First-principles data

Calculations on KLaSiS4 (P2_1/m) (-1.2% biaxial strain in the (001) plane) with DFT (r2SCAN) (remark: doubtful) yield a directional harmonic mean hole mass ⟨1/mh*⟩⁻¹ of 0.671 mₑ.

Calculations on ordered Mg0.5Zn0.5O (Cm) with DFT (PBEsol) (remark: doubtful) yield a directional harmonic mean hole mass ⟨1/mh*⟩⁻¹ of 0.893 mₑ.

Calculations on SnO2 (tin(IV) oxide) (I4_1/amd) (on the lattice of TiO2) with DFT (PBE) yield a directional harmonic mean hole mass ⟨1/mh*⟩⁻¹ of 2.747 mₑ.

Calculations on Zn2GaSc3O8 (Cm) with DFT-LDA yield a directional harmonic mean hole mass ⟨1/mh*⟩⁻¹ of 1.151 mₑ.

With DFT (PBEsol), we obtain for ZnSO4 (zinc(II) sulfate) (F-43m) (at 4.5 GPa) (remark: doubtful) a directional harmonic mean hole mass ⟨1/mh*⟩⁻¹ of 8.528 mₑ.

Calculations on ilmenite-type magnesium metagermanate (R-3) (at 2.5 GPa) with DFT (r2SCAN) yield a directional harmonic mean hole mass ⟨1/mh*⟩⁻¹ of 2.021 mₑ.

With DFT (PBEsol), we obtain for Ti4PdPt3Sn4 (P-43m) a directional harmonic mean hole mass ⟨1/mh*⟩⁻¹ of 0.778 mₑ, a Voigt–Reuss–Hill shear modulus of 58.72 GPa, a Hill Young's modulus EH of 155.4 GPa, an elastic stiffness constant C11 of 209.5 GPa and an elastic stiffness constant C12 of 115.6 GPa.

With DFT (PBE), we obtain for Ta2S5 (Pmmn) a directional harmonic mean hole mass ⟨1/mh*⟩⁻¹ of 1.101 mₑ and a relative energy vs. the Pmm2 polymorph of -101.7 meV atom⁻¹.

With DFT-LDA, we obtain for ordered In0.4Ga0.6P0.4As0.6 (Imm2) (at 2 GPa) a directional harmonic mean hole mass ⟨1/mh*⟩⁻¹ of 0.081 mₑ.

With PBE+D3, we obtain for Cd4SeTe3 (I-42m) (on the lattice of Hg4SeTe3) a directional harmonic mean hole mass ⟨1/mh*⟩⁻¹ of 0.136 mₑ.

Calculations on ordered Cd0.25Zn0.75S (P3m1) (-1% biaxial strain in the (0001) plane) with DFT (PBEsol) yield a directional harmonic mean hole mass ⟨1/mh*⟩⁻¹ of 0.475 mₑ, a strain-induced change in total energy of 1.908 meV atom⁻¹ and a mean in-plane stress (negative in compression) of -1.376 GPa.

With DFT (PBEsol), we obtain for Os2Si3 (osmium sesquisilicide) (Pbcn) (+3% biaxial strain in the (001) plane, other dimensions held) a directional harmonic mean hole mass ⟨1/mh*⟩⁻¹ of 0.472 mₑ, a strain-induced change in total energy of 42.31 meV atom⁻¹ and a mean in-plane stress (negative in compression) of 15.07 GPa.

With DFT (PBEsol), we obtain for GaVO4 (gallium orthovanadate) (Cmmm) a directional harmonic mean hole mass ⟨1/mh*⟩⁻¹ of 1.868 mₑ.

Calculations on MgCdZn3Te5 (R3m) with DFT (PBEsol) yield a directional harmonic mean hole mass ⟨1/mh*⟩⁻¹ of 0.229 mₑ.

Calculations on ordered Sn0.2Si0.8C (I-4m2) (-1.5% biaxial strain in the (100) plane) with DFT (PBEsol) (remark: doubtful) yield a directional harmonic mean hole mass ⟨1/mh*⟩⁻¹ of 0.544 mₑ.

Calculations on a 2D sheet of MoS2 (moly disulfide) with WC+SOC (remark: doubtful) yield a directional harmonic mean hole mass ⟨1/mh*⟩⁻¹ of 0.510 mₑ.

With DFT (PBEsol), we obtain for defect chalcopyrite mercury selenogallate (-2% biaxial strain in the (001) plane) a directional harmonic mean hole mass ⟨1/mh*⟩⁻¹ of 0.203 mₑ, a strain-induced change in total energy of 3.160 meV atom⁻¹ and a mean in-plane stress (negative in compression) of -0.932 GPa.

With LDA+U, we obtain for TiO2 (P3221) (on the lattice of SnO2) (remark: doubtful) a directional harmonic mean hole mass ⟨1/mh*⟩⁻¹ of 2.165 mₑ. Experimentally, unstrained TiO2 (anatase, I41/amd) has a hole mass of 0.8 m_e (298 K).

With LAK, we obtain for LaAl2ScO6 (P3m1) a directional harmonic mean hole mass ⟨1/mh*⟩⁻¹ of 1.380 mₑ.

Calculations on CsKTeCl6 (F-43m) with DFT (PBE) yield a directional harmonic mean hole mass ⟨1/mh*⟩⁻¹ of 2.383 mₑ.

Calculations on CaPbTi2O6 (Pmm2) with PBE+U (remark: doubtful) yield a directional harmonic mean hole mass ⟨1/mh*⟩⁻¹ of 1.380 mₑ.

Calculations on LiGeNbO5 (Pnma) (-1.5% uniaxial strain along [100]) with DFT (PBE) (remark: doubtful) yield a directional harmonic mean hole mass ⟨1/mh*⟩⁻¹ of 2.646 mₑ.

With DFT (PBEsol), we obtain for ordered Cd0.2Zn0.8S0.8Te0.1Se0.1 (Pm) (-1.5% uniaxial strain along [100]) a directional harmonic mean hole mass ⟨1/mh*⟩⁻¹ of 0.323 mₑ, a strain-induced change in total energy of 1.196 meV atom⁻¹ and an axial stress under uniaxial loading (tensile positive) of -1.114 GPa.

Calculations on GeHfO3 (Amm2) with DFT (PBE) yield a directional harmonic mean hole mass ⟨1/mh*⟩⁻¹ of 0.845 mₑ.

Calculations on MgVAsO6 (Cm) (at 3 GPa) with DFT (r2SCAN) (remark: doubtful) yield a directional harmonic mean hole mass ⟨1/mh*⟩⁻¹ of 2.085 mₑ.

With DFT-LDA, we obtain for Ga3AlO6 (R3) (-1% biaxial strain in the (0001) plane) a directional harmonic mean hole mass ⟨1/mh*⟩⁻¹ of 1.343 mₑ, a strain-induced change in total energy of 2.998 meV atom⁻¹ and a mean in-plane stress (negative in compression) of -5.261 GPa.

With AM05, we obtain for BaSrTi2O6 (P4mm) (-1.5% biaxial strain in the (001) plane) a directional harmonic mean hole mass ⟨1/mh*⟩⁻¹ of 1.281 mₑ.

With rSCAN, we obtain for Ba2ZrSnO6 (P4/mmm) (+0.5% biaxial strain in the (001) plane) a directional harmonic mean hole mass ⟨1/mh*⟩⁻¹ of 1.248 mₑ.

Calculations on ordered Sn0.5Si0.5O2 (I4_1md) with DFT (PBEsol) yield a directional harmonic mean hole mass ⟨1/mh*⟩⁻¹ of 1.363 mₑ.

With PBE+D3(BJ), we obtain for SnSSe (Cm) (+1% biaxial strain in the (001) plane) (remark: doubtful) a directional harmonic mean hole mass ⟨1/mh*⟩⁻¹ of 0.432 mₑ.

With AM05, we obtain for LuYSc2O6 (P4/mmm) (on the lattice of LuYAl2O6) a directional harmonic mean hole mass ⟨1/mh*⟩⁻¹ of 0.610 mₑ.

With vdW-DF-cx, we obtain for La2ZrN2S2 (P-6m2) (remark: doubtful: the gap is so narrow that the bands may be inverted) a directional harmonic mean hole mass ⟨1/mh*⟩⁻¹ of 0.205 mₑ.